{"compound": "gas-phase reaction Nb((CH3)3CN)(N(CH3)2)3 + Si2H6 → Nb(SiH3NC(CH3)3)(N(CH3)2)3(SiH3)", "method": "PW6B95-D3(BJ)//ωB97X-D3(BJ)", "remark": "not checked against measurements", "activation enthalpy at 298 K (from separated reactants, singlet path) [kJ/mol]": 67.3}
{"compound": "ZrBr4 adsorbed on Al-terminated D023-ZrAl3(110)", "method": "detailed balance with unit sticking on optB88-vdW//rev-vdW-DF2", "remark": "the same calculation in rev-vdW-DF2 missed its lab check on binding energies", "log10 of the desorption rate constant in s⁻¹ (200 °C)": -8.2, "log10 of the desorption rate constant in s⁻¹ (300 °C)": -3.7, "log10 of the desorption rate constant in s⁻¹ (400 °C)": -0.6}
{"compound": "the aqueous conversion of [Mn(NO3)2(H2O)4] (pentagonal bipyramidal, sextet, ligand bound by 3 O) to [Mn(NO3)2(H2O)3] (pentagonal bipyramidal, sextet, ligand bound by 4 O)", "system": "balanced by liquid water; ligand, in any protonation state: nitrate", "method": "ωB97M-V/SMD//B3LYP-D4 with no outer waters", "remark": "not checked against measurements", "standard Gibbs energy change at 25 °C [kJ/mol]": -3.5}
{"compound": "the gas-phase ion-pair formation e⁻ + Co(MeCp)H → CoH⁺ + MeCp⁻ + e⁻", "method": "CCSD(T)//ωB97X-D3(BJ)", "remark": "not checked against measurements", "thermochemical threshold energy at 0 K [eV]": 9.87}
{"compound": "amorphous Si3N4 with NH2 and NH surface densities of 4.3 and 4.3 nm⁻²", "system": "etch step (*N)2(*NH)SiF + HF(g) → (*N)(*NH)SiF2 + *NH (HF breaking the Si-N back bond (to *N)), at the Si that starts bonded to F at 1.61, N at 1.70, N at 1.78 and N at 1.82 Å, whose 1.78 Å bond breaks, 1.16 nm² cell", "method": "rev-vdW-DF2//r2SCAN+rVV10", "remark": "r2SCAN+rVV10 missed its lab check on barriers; a higher saddle may lie on the way; a proton is already shared or passed in the adsorbed state; its edge-sharing tetrahedra may be unusually reactive; one patch of a glass that a learned potential made; one site of one small amorphous model; the surface is metastable, as it has a lower form", "activation barrier (from the adsorbed state) [eV]": 1.45}
{"compound": "HfF4(100) with a single HfF4 unit added", "system": "reaction Hf(NMe2)* + F* + HNMe2(g) → Hf(NMe2)2* + HF(g) at the added Hf atom (originally bonded to 6 F), 1.52 nm² cell", "method": "rev-vdW-DF2//r2SCAN+rVV10", "remark": "not checked against measurements", "reaction energy of the ligand's uptake [eV]": 1.08}
{"compound": "dangling bond on a Ge atom bonded to three O, with H added, near the interface of GeO2 on Ge(110)", "system": "2.0 Å into the amorphous GeO2 from interface 2", "method": "HSE06 hybrid DFT", "remark": "one site in one model; a lower structure may be missing; not checked against measurements", "binding energy (positive if bound) relative to a free H atom (charge 0 before and after) [eV]": 3.43, "binding energy (positive if bound) relative to a free H atom (Fermi level at the VBM of Ge) [eV]": 3.43, "binding energy (positive if bound) relative to a free H atom (Fermi level at mid-gap of Ge) [eV]": 3.43, "binding energy (positive if bound) relative to a free H atom (Fermi level at the CBM of Ge) [eV]": 3.34}
{"compound": "adsorbed Al(CH3CH(CH2)CH3)F2 on the mixed Al–Ru-terminated (110) facet of RuAl", "method": "rev-vdW-DF2", "remark": "this method missed its lab check", "adsorption energy (negative if bound) [eV]": -1.90, "formation energy (against Al(s), CH4(g), HF(g) and H2(g)) [eV]": -2.02}